Crystal & System & Theory & Remark & Result \\
\hline
the reaction CO2* → CO* + O* on Ni-terminated δ-Ni2Si(100) (axes b < a < c) & - & rev-vdW-DF2 & not checked against measurements & energy change of the surface reaction, each species adsorbed on its own -0.92 eV \\
the gas-phase reaction SbH2(SH) → SbH + H2S & - & ωB97M-V//PBE0-D3(BJ) & not checked against measurements; the products need a change of spin & ΔH^‡(298 K), single step 168.8 kJ/mol; one-step free-energy barrier, ΔG‡, at T = 298 K and p = 1 bar 168 kJ/mol; one-step free-energy barrier, ΔG‡, at T = 500 K and p = 1 bar 167 kJ/mol; one-step free-energy barrier, ΔG‡, at T = 700 K and p = 1 bar 167 kJ/mol \\
pair of neutral K and Ca atoms in vacuum & lowest electronic state found, the interaction energy over the bare nuclei's repulsion & scalar-relativistic r2SCAN & not checked against measurements & screening function at an interatomic distance of 1.1 Å 0.0136; screening function at an interatomic distance of 1.2 Å 0.0106; screening function at an interatomic distance of 1.3 Å 0.00826; screening function at an interatomic distance of 1.4 Å 0.00645; screening function at an interatomic distance of 1.5 Å 0.00503; screening function at an interatomic distance of 1.6 Å 0.00393 \\
clean rutile SnO₂(110) surface & etch step HBr(g) → Br (on 1 Sn) + H (on 1 O) (HBr splitting its H-Br bond, starting over Sn and O), 1.29 nm² cell & r2SCAN+rVV10 & not checked against measurements; no saddle was found; sensitive to the slab's thickness & E_a from the start of the path 0.00 eV \\
gaseous Ru(acac)2(CO)⁻ & doublet, anion of: bis(acetylacetonato)(carbonyl)ruthenium & ωB97X-D3(BJ) & - & center-to-ligand d_min(Ru–O) 2.078 Å; center-to-ligand d_max(Ru–O) 2.311 Å; central atom–ligand distance d(Ru–C) 1.805 Å; smallest ∠(C–Ru–O) 93 deg; largest carbon–ruthenium–oxygen bond angle 174 deg; narrowest O–Ru–O angle 83 deg \\
appearance of Br⁺ from gaseous POBr₃ under electron impact (co-products: POBr₂ + 2 e⁻) & - & CCSD(T)//ωB97X-D3(BJ) & not checked against measurements & reaction threshold energy from thermochemistry at 0 K 14.46 eV \\
anatase (TiO₂) & Fe-for-Ti substitution (Fe(Ti)), with the pure elements as reservoirs & rev-vdW-DF2 with HSE06 band edges & not checked against measurements & defect formation energy E^f for a mid-gap Fermi level 6.51 eV; favored charge state for the Fermi level at the gap center 0.00 e \\
free-standing single layer of 1T-PtS₂ with one adsorbed nickel atom & - & HSE06 & the same atoms are lower as another defect; such sites, shapes and spins missed their lab check & h_Ni above the outer atomic plane (q = +1) 1.28 Å; Bader charge on Ni (q = +1) 0.65 e; d_min(Ni–S) in charge state 0 2.18 Å; h_Ni above the outer atomic plane (q = 0) 1.00 Å; Bader charge on Ni (q = 0) 0.58 e; net spin polarization N_↑ − N_↓ in the -1 charge state 1 Bohr magnetons \\